Computed values

r²SCAN ΔSCF predicts that a Ga atom (neighbours O at 1.80, 1.86 and 1.98 Å; H at 1.55 Å; nearest metal Zn at 2.77 Å; 1.55 Å from the defect) at an O vacancy holding one H (charge -1; as H on metal; the missing O was bonded to 2 Ga and 1 Zn; nearest metals Ga at 1.6 Å, Zn at 1.6 Å, Ga at 1.9 Å, Zn at 3.6 Å and Ga at 3.8 Å) in InGaZnO₄ in the amorphous phase (remark: not checked against measurements; a learned potential made the glass; metals trap two of the electrons, and in HSE06 such forms are almost never as stable as charge +1; includes a lasting rearrangement of the glass; without the cell's charged background, about 0.2 eV higher per unit of positive charge) has a Ga 2p core-level binding energy shift relative to the Ga average in the defect-free film of -0.26 eV.
r2SCAN gives manganese on the Al sublattice at the Σ3 (111)[1-10] symmetric tilt grain boundary in RuAl with the CsCl structure (6.49 solute atoms per nm²) (remark: the solute's site lies off the boundary plane) a shortest Mn–Ru interatomic distance of 2.55 Å, a shortest Mn–Al interatomic distance of 3.05 Å, a Q_Bader of solute Mn of 0.72 e, an additional expansion perpendicular to the boundary plane vs. the clean boundary of -0.03 Å and a Mn solute magnetic moment of 3.24 μ_B.
ωB97M-V//ωB97X-D3(BJ) predicts that gas-phase FeBr₂(CO)₂ fragmenting into FeBr(CO)₂ and atomic bromine (remark: not checked against measurements; a ground state's spin is unsure) has a BDE(0 K) of 2.77 eV.
r²SCAN+rVV10//rev-vdW-DF2 predicts that the reaction 1/2 [Cu(Me-amd)]2(g) + 3 Al(CH3)3(g) → CuAl2(s) + Al(Me-amd)(CH3)2(g) + 7 CH3(g) (Me-amd: N,N'-dimethylacetamidinate) (remark: this method missed its lab check, putting depositions too far uphill) has an electronic reaction energy ΔEr of 8.64 eV, a reaction free energy at 200 °C with each gas at 1 bar of 5.20 eV, a reaction free energy at 300 °C with each gas at 1 bar of 4.60 eV and a reaction free energy at 400 °C with each gas at 1 bar of 4.00 eV.
ωB97M-V/SMD//B3LYP-D4 with no outer waters gives the aqueous conversion of [In(HO2)2(H2O)5]⁺ (capped octahedral, singlet, ligand bound by 2 O, protonated at O ×2) to [In(HO2)(H2O2)(OH)(H2O)3]⁺ (octahedral, singlet, ligand bound by 1 O and 1 OH, protonated at O ×2 and coordinated O) (balanced by liquid water; ligand, in any protonation state: peroxide) (remark: not checked against measurements) a ΔG⦵ at 25 °C of -12.2 kJ mol⁻¹.
ωB97X-D3(BJ) gives the reactant complex of the gas-phase ligand exchange Rh(acac)(cod) + BH3 → RhH(cod) + BH2OC(CH3)(CHC(CH3)(O)) (singlet; acac: acetylacetonate, cod: 1,5-cyclooctadiene) an entropy difference ΔS vs. free reactants (298 K, 1 bar) of -145.9 J/(mol K), a length of the extra carbon-boron bond connecting the two reaction partners of 1.76 Å, a Mayer bond order (MBO) of the additional C–B bond linking the reactants of 0.63 and a net Hirshfeld charge on the first reactant moiety of 0.41 e.
PBEsol predicts that AlN in the NaCl (B1) structure containing 25% yttrium on the metal sites (stress-free, one quasi-random Al36Y12N48 cell) (remark: the same calculation in r2SCAN+rVV10 missed its lab check) has an energy above the wurtzite phase of 285.4 meV per formula unit.
scalar-relativistic r²SCAN gives the isolated neutral Ge–Nb diatomic system (lowest electronic state found) an energy of the next electron configuration found above the lowest at 1.1 Å separation of 0.06 eV, an energy of the next electron configuration found above the lowest at 1.2 Å separation of 0.67 eV, an energy of the next electron configuration found above the lowest at 1.4 Å separation of 0.98 eV, an energy of the next electron configuration found above the lowest at 1.5 Å separation of 0.30 eV, an energy of the next electron configuration found above the lowest at 1.6 Å separation of 0.20 eV and an energy of the next electron configuration found above the lowest at 1.8 Å separation of 0.36 eV.
ωB97M-V/SMD//B3LYP-D4 predicts that the Si-N acid hydrolysis step in wet etching of H-rich nitride or polysilazane by aqueous H₃O⁺ (cluster model SiH₃-NHSiH₃) (3 further explicit waters, etchant at 1 mol/L, associative path) (remark: this method missed its lab check; rough, as its top isn't a saddle; ωB97M-V's Si-N barriers are far below those from measured etch rates) has a Gibbs free energy barrier at 25 °C (largest rise from the reactants or any preceding minimum) of 38.9 kJ mol⁻¹, a log10 k (Eyring, per bond, k in s⁻¹, 25 °C, 1 M etchant) of 6.0 and a log_10 of the per-bond second-order Eyring rate constant (M⁻¹ s⁻¹) at 25 °C in the dilute limit of 6.0.
rev-vdW-DF2//r²SCAN+rVV10 gives the reaction C3H7O* + H* → iPrOH at a full inhibitor layer of isopropanol (bound by iPrOH + OH* → C3H7O* + H2O; 3.6 per nm²) on amorphous Al₂O₃ surface with an OH density of 7.2 nm⁻² (1.11 nm² cell) (remark: r2SCAN+rVV10 missed its lab check on layers' densities and losses; one patch of a glass that a learned potential made; the slab has a lower form) a ΔE‡ of 0.77 eV, a reaction energy to the adsorbed products of 0.34 eV, a reaction energy including product desorption of 1.35 eV and a by-product desorption energy of 1.01 eV.
r2SCAN predicts that N_O in ordered Hf₀.₅Zr₀.₅O₂ (space group Pc) (polar orthorhombic phase, Hf and Zr in alternate (001) planes, charge +1, on the O site with 2 Hf at 2.04 to 2.13 Å and 1 Zr at 2.17 Å) (remark: such values missed their lab check, which had only other elements; the frozen core may make Hf's shifts 10 to 20% too large) has a Hf 4f binding energy shift relative to defect-free bulk in the initial-state approximation (single atom 2.1 Å from the defect centre) of -0.01 eV and a Hf 4f binding energy shift relative to defect-free bulk in the initial-state approximation (single atom 2.2 Å from the defect centre) of -0.11 eV.
ωB97M-V//ωB97X-D3(BJ) predicts that the gas-phase dissociative electron attachment e⁻ + TeH(OMe) → TeH⁻ + OCH3 (remark: not checked against measurements) has a thermochemical onset at 0 K of -0.05 eV.
r²SCAN+rVV10 predicts that wurtzite GaN with Lu on 16.7% of the cation sites ((0001) film at 0% biaxial strain, one quasi-random Ga40Lu8N48 cell, uniform polarization reversal through the layered hexagonal structure) has an average relative displacement of anions and cations on polarization reversal of 1.243 Å and an effective anion charge averaged over the switching path of -2.99 e.
binary-encounter-Bethe (BEB) theory on Hartree-Fock orbitals with an ωB97M-V threshold gives gaseous TaF5(OH2) (name: aquapentafluorotantalum) (remark: not checked against measurements; its ionization threshold is unsure; Hartree-Fock's electronic state may differ from DFT's) an electron-impact TICS at 15 eV of 0.0553 Å², an electron-impact TICS at 20 eV of 0.785 Å², an electron-impact TICS at 30 eV of 3.82 Å², an electron-impact TICS at 50 eV of 7.32 Å², an electron-impact TICS at 70 eV of 8.96 Å² and an electron-impact TICS at 100 eV of 9.85 Å².
RPBE ΔSCF on r²SCAN+rVV10 geometries predicts that a surface Rh atom (bonded to 9 Rh, and to N of the adsorbate; 0.1 Å above the adsorbate-free surface's top heavy atom) beside reacted SiH(NMe2)3 (split into C6H18N3Si (on Rh) and H (on Rh)) on bare Rh(111) slab (coverage 1.01 per nm²) (remark: its lab check passed, but had no case like this; other products may be lower) has a Rh 3d5/2 core-level binding energy (CLBE, Fermi-level reference, aligned to one measured peak) of 307.13 eV and a Rh 3d5/2 chemical shift referenced to the substrate's own Rh 3d5/2 line of -0.09 eV.
ωB97M-V with measured sublimation enthalpies and rev-vdW-DF2's formation energy of the solid predicts that the reaction Sc(Me-amd)3(g) + 3 Al(C2H5)3(g) → Al3Sc(s) + 3 CH3CHNCH3(g) + 9 C2H4(g) + 3 HCN(g) + 6 H2(g) (Me-amd: N,N'-dimethylacetamidinate) (remark: this method missed its lab check) has a change in enthalpy on reaction, ΔH, at 298 K of 14.76 eV.
DD-PBE0 predicts that a substitutional chlorine impurity (Cl_O) in an amorphous oxide of In and Zn in the atomic ratio 1:5 (at an O site originally bonded to Zn at 1.94 Å, Zn at 1.94 Å, Zn at 2.03 Å, Zn at 2.14 Å, Fermi level at the conduction band minimum, against ½Cl2 and ½O2) (remark: a learned potential made the glass; not checked against measurements; one site in one model) has a defect formation energy, q = +1 of 1.08 eV.
HSE06-D3(BJ)//r²SCAN+rVV10 with a ωB97M-V cluster correction predicts that the etch step (*Ge)(*GeH)(*Si)Si(OH) + HF(g) → (*GeH)(*Si)SiF(OH) + *GeH (HF breaking the Si-Ge back bond) on Si₀.₅Ge₀.₅(100) with Si–OH and Ge–H on every dimer, alternating between the two sides of the row (at the Si that starts bonded to O at 1.66, Si at 2.36, Ge at 2.39 and Ge at 2.47 Å, whose 2.39 Å bond breaks, 1.22 nm² cell) (remark: not checked against measurements; one random arrangement of the alloy) has an energy change on adsorption of the intact reactant (negative if bound) of -0.63 eV and a relative energy of the product (separated reactants = 0) of -0.76 eV.
PBEsol ΔSCF on r²SCAN+rVV10 geometries gives a C atom (in C2H6B; bonded to 3 H and B) of reacted BMe3 (split into C2H6B (on Ir) and CH3 (on Ir)) on bare Ir(111) (coverage 0.98 per nm²) (remark: its lab check passed, but had no case like this; other products may be lower) a C 1s core-level binding energy (CLBE, Fermi-level reference, aligned to one measured peak) of 282.96 eV.
HISS predicts that oxygen interstitial (O_i) in a-In-Ga-Zn-O with In:Ga:Zn = 1:1:2 (at a site where it rests at charge 0 as a peroxide ion, with O bonded to Ga at 2.13 Å, Zn at 2.16 Å, In at 2.22 Å, and O bonded to Ga at 1.91 Å, Zn at 2.10 Å, Zn at 2.11 Å) (remark: a learned potential made the glass; not checked against measurements, and a related check on crystals missed; a single hole may be bound too weakly; one site in one model) has a trap depth Ec − Et (-1/0) of 1.19 eV and an acceptor ionization energy (-1/0) of 2.14 eV.
PBEsol gives rutile TiO2 with 1 B for Ti and 1 F for O in 8 formula units (lowest arrangement found, stress-free, space group P1, the ideal rutile cell's axes a ≤ b, single domain at 0 K and fixed strain) (remark: the same calculation in r2SCAN+rVV10 missed its lab check; the cell is polar, so this may be a frozen ferroelectric's response; undoped rutile TiO2 comes out much too soft) a minimum principal static relative permittivity of 63.2, an intermediate principal component of the diagonalized static dielectric tensor of 78.5 and an ε_static (largest eigenvalue) of 128.
LDA predicts that the perovskite polymorph of LaLuO₃ (stress-free, space group Pnma, pseudocubic axes a ≤ b ≤ c) (remark: the same calculation in r2SCAN+rVV10 missed its lab check) has an a-axis soft-mode frequency of 90 1/cm, a b-axis soft-mode frequency of 132 1/cm, a soft-mode frequency along the c axis of 132 1/cm, a soft-mode fraction of the ionic dielectric tensor component ε_ion,aa of 0.39, a b-axis soft-mode contribution normalized to the b-axis ionic dielectric constant of 0.21 and a soft-mode fraction of the ionic dielectric constant along c of 0.21.
LAK on r²SCAN geometries predicts that a Zn atom (bonded to 4 O at 1.93 to 2.12 Å) in amorphous In-Ga-Zn oxide (In:Ga:Zn = 1:1:4) (defect-free, quenched sample 2) (remark: such values missed their lab check; a learned potential made the glass; the sign means little, as η is near 1) has a C_Q (e²qQ/h) of ⁶⁷Zn of 19.6 MHz.
a mean-field microkinetic model on rev-vdW-DF2 (worse than guessing on published processes) gives Cu(111) surface under thermal ALD of Cu with [CuCl]3 and H₂ supplied in turn (doses: 10 Pa for 2 s then 100 Pa for 10 s, with 5 s purges) (remark: this model missed its lab check; growth may be false or begin too cold, as the functionals may put it too far downhill; no growth of Cu; that may be false, as this functional puts deposition too far uphill) a net GPC (Cu, 100 °C) of 0.029 atoms/nm².